| Crystal | Case | Theory | Remark | Result |
|---|---|---|---|---|
| a-Ta2O5 (4.7 OH/nm²) | H2 adsorbed on a full inhibitor layer of bis(dimethylamino)dimethylsilane (bound by SiMe2(NMe2)2 + H* → SiC4H12N* + C2H7N; 3.1 per nm²), cell footprint 1.27 nm² | transition-state theory on rev-vdW-DF2//r2SCAN+rVV10 | r2SCAN+rVV10 missed its lab check on layers' densities and losses; one patch of a glass that a learned potential made; the slab has a lower form | lg(k_des/s⁻¹), molecular desorption, T = 150 °C 11.9; lg(k_des/s⁻¹), molecular desorption, T = 250 °C 11.8; lg(k_des/s⁻¹), molecular desorption, T = 350 °C 11.7; lg(k_des/s⁻¹), molecular desorption, T = 450 °C 11.7 |
| bare Cu(111) | tetrakis(dimethylamido)hafnium adsorbed on a full inhibitor layer of butylamine (bound by BuNH2 → C4H10N* + ½ H2; 6.1 per nm²), less one molecule per cell,, 1.48 nm² cell | transition-state theory on optB88-vdW//r2SCAN+rVV10 | not checked against measurements; with estimated vibrations | lg(k_des/s⁻¹), molecular desorption, T = 150 °C 10.1; lg(k_des/s⁻¹), molecular desorption, T = 250 °C 11.9; lg(k_des/s⁻¹), molecular desorption, T = 350 °C 13.0 |
| a-Al2O3 (7.2 OH/nm²) | bis(tert-butylimido)bis(dimethylamido)molybdenum adsorbed on a full inhibitor layer of acetylacetone (enol) (bound by Hacac + OH* → C5H7O2* + H2O; 3.6 per nm²), cell footprint 1.11 nm² | transition-state theory on optB88-vdW//r2SCAN+rVV10 | not checked against measurements; crowded by its periodic images; one patch of a glass that a learned potential made; the slab has a lower form; with estimated vibrations | lg(k_des/s⁻¹), molecular desorption, T = 150 °C 7.0; lg(k_des/s⁻¹), molecular desorption, T = 250 °C 9.5; lg(k_des/s⁻¹), molecular desorption, T = 350 °C 11.1 |
| amorphous WO3 with 4.1 OH per nm² (a model of tungsten's native oxide) | H2 adsorbed on a full inhibitor layer of (dimethylamino)trimethylsilane (bound by SiMe3(NMe2) + H* → SiC3H9* + C2H7N; 2.7 per nm²), 1.46 nm² cell | transition-state theory on r2SCAN+rVV10 | this method missed its lab check on layers' densities and losses; one patch of a glass that a learned potential made | lg(k_des/s⁻¹), molecular desorption, T = 350 °C 13.0; lg(k_des/s⁻¹), molecular desorption, T = 450 °C 13.0 |
| pristine W(110) | bis(tert-butylimido)bis(dimethylamido)molybdenum adsorbed on a full inhibitor layer of acetic acid (bound by AcOH → C2H3O2* + ½ H2; 7.4 per nm²), less one molecule per cell,, cell footprint 1.48 nm² | transition-state theory on optB88-vdW//r2SCAN+rVV10 | not checked against measurements; with estimated vibrations | lg(k_des/s⁻¹), molecular desorption, T = 150 °C 11.3; lg(k_des/s⁻¹), molecular desorption, T = 250 °C 12.9 |
| clean C54-TiSi2(001) surface | tetrakis(dimethylamido)hafnium adsorbed on a full inhibitor layer of butylphosphonic acid (bound by BuPO3H2 → PC4H10O3* + H*; 3.8 per nm²), less one molecule per cell,, cell footprint 1.57 nm² | transition-state theory on rev-vdW-DF2//r2SCAN+rVV10 | not checked against measurements; the slab has a lower form; with estimated vibrations | lg(k_des/s⁻¹), molecular desorption, T = 150 °C 12.0 |
| pristine Ru(0001) | dichlorobis(cyclopentadienyl)hafnium adsorbed on a full inhibitor layer of butanethiol (bound by BuSH → C4H9S* + ½ H2; 5.7 per nm²), cell footprint 1.57 nm² | transition-state theory on r2SCAN+rVV10 | not checked against measurements; with estimated vibrations | lg(k_des/s⁻¹), molecular desorption, T = 150 °C 12.2 |
| a-TiO2 (4.1 OH/nm²) | H2 adsorbed on a full inhibitor layer of acetic acid (bound by AcOH + OH* → C2H3O2* + H2O; 4.1 per nm²), cell footprint 1.46 nm² | transition-state theory on HSE06-D3(BJ)//r2SCAN+rVV10 | r2SCAN+rVV10 missed its lab check on layers' densities and losses; one patch of a glass that a learned potential made | lg(k_des/s⁻¹), molecular desorption, T = 150 °C 12.9; lg(k_des/s⁻¹), molecular desorption, T = 250 °C 12.9; lg(k_des/s⁻¹), molecular desorption, T = 350 °C 12.9; lg(k_des/s⁻¹), molecular desorption, T = 450 °C 12.9 |
| a-HfO2 (6.7 OH/nm²) | tetrakis(dimethylamido)hafnium adsorbed on a full inhibitor layer of 2,2,6,6-tetramethyl-3,5-heptanedione (enol) (bound by Hthd + OH* → C11H19O2* + H2O; 1.7 per nm²), cell footprint 1.19 nm² | transition-state theory on ωB97M-V//r2SCAN+rVV10 | not checked against measurements; one patch of a glass that a learned potential made; with estimated vibrations | lg(k_des/s⁻¹), molecular desorption, T = 150 °C 11.4; lg(k_des/s⁻¹), molecular desorption, T = 250 °C 12.9 |
| hydroxylated monoclinic ZrO2(-111) facet bearing 4.5 bridging OH groups per square nanometer | MoO2Cl2 adsorbed on a full inhibitor layer of butylphosphonic acid (bound by BuPO3H2 + OH* → PC4H10O3* + H2O; 4.5 per nm²), cell footprint 1.33 nm² | transition-state theory on optB88-vdW//r2SCAN+rVV10 | not checked against measurements; the reference layer relaxed to a lower form; with estimated vibrations | lg(k_des/s⁻¹), molecular desorption, T = 250 °C 11.5; lg(k_des/s⁻¹), molecular desorption, T = 400 °C 12.6 |
| pristine Mo(110) | Mo(CO)6 adsorbed on a full inhibitor layer of 1-hexyne (bound by BuCCH → C6H9* + ½ H2; 5.9 per nm²), cell footprint 1.54 nm² | transition-state theory on optB88-vdW//r2SCAN+rVV10 | not checked against measurements; with estimated vibrations | lg(k_des/s⁻¹), molecular desorption, T = 150 °C 12.3 |
| β-Si3N4(0001) covered with Cl (6.0 nm⁻²) and NH (6.0 nm⁻²) | aniline adsorbed, cell footprint 1.50 nm² | transition-state theory on HSE06-D3(BJ)//r2SCAN+rVV10 | not checked against measurements | lg(k_des/s⁻¹), molecular desorption, T = 150 °C 12.2; lg(k_des/s⁻¹), molecular desorption, T = 250 °C 13.0 |
| (101)-oriented α-cristobalite SiO2 capped with 4.9 Cl atoms per nm² of surface | (dimethylamino)trimethylsilane adsorbed, cell footprint 1.63 nm² | transition-state theory on optB88-vdW//r2SCAN+rVV10 | not checked against measurements | lg(k_des/s⁻¹), molecular desorption, T = 150 °C 10.9; lg(k_des/s⁻¹), molecular desorption, T = 250 °C 12.0; lg(k_des/s⁻¹), molecular desorption, T = 350 °C 12.7 |
| H-capped silicon (100)-(2×1) surface, one H on each atom of the dimers | acetic acid adsorbed, cell footprint 1.18 nm² | transition-state theory on HSE06-D3(BJ)//r2SCAN+rVV10 | not checked against measurements | lg(k_des/s⁻¹), molecular desorption, T = 150 °C 12.8 |
| bare TiN(100) | bis(ethylcyclopentadienyl)ruthenium adsorbed on a full inhibitor layer of butylphosphonic acid (bound by BuPO3H2 → PC4H10O3* + ½ H2; 5.6 per nm²), 1.78 nm² cell | transition-state theory on optB88-vdW//r2SCAN+rVV10 | not checked against measurements; its electronic state is in doubt; with estimated vibrations | lg(k_des/s⁻¹), molecular desorption, T = 150 °C 12.5 |
| Si0.5Ge0.5(100)-(2×1), with one H on each dimer atom | PH3 adsorbed, 1.22 nm² cell | transition-state theory on rev-vdW-DF2//r2SCAN+rVV10 | not checked against measurements; one random arrangement of the alloy | lg(k_des/s⁻¹), molecular desorption, T = 150 °C 12.9 |
| a-MoO3 surface (4.1 OH nm⁻²) representing the native oxide of molybdenum | HfCl4 adsorbed on a full inhibitor layer of butanethiol (bound by BuSH + OH* → C4H9S* + H2O; 4.1 per nm²), cell footprint 1.46 nm² | transition-state theory on HSE06-D3(BJ)//r2SCAN+rVV10 | not checked against measurements; one patch of a glass that a learned potential made; with estimated vibrations | lg(k_des/s⁻¹), molecular desorption, T = 150 °C 12.7 |
| AlN(0001), with NH2 on three in four of the top Al atoms and NH3 on the rest | 3-hexyne adsorbed, 1.00 nm² cell | transition-state theory on rev-vdW-DF2//r2SCAN+rVV10 | not checked against measurements; the polar slab has an unscreened field | lg(k_des/s⁻¹), molecular desorption, T = 150 °C 12.4 |
| H-capped germanium (100)-(2×1) surface, one H on each atom of the dimers | methylsilane adsorbed, cell footprint 1.28 nm² | transition-state theory on HSE06-D3(BJ)//r2SCAN+rVV10 | not checked against measurements | lg(k_des/s⁻¹), molecular desorption, T = 150 °C 11.8; lg(k_des/s⁻¹), molecular desorption, T = 250 °C 12.4; lg(k_des/s⁻¹), molecular desorption, T = 350 °C 12.8; lg(k_des/s⁻¹), molecular desorption, T = 450 °C 13.0 |